{"formula": "180° DW on (100) in tetragonal PbTi0.833Hf0.167O3", "case": "one random arrangement of 180 sites", "xc": "LDA on r2SCAN+rVV10 geometries", "remark": "not checked against measurements; may not be converged with the cell's length", "mean energy barrier for one-step propagation of a planar domain wall [mJ/m²]": 69}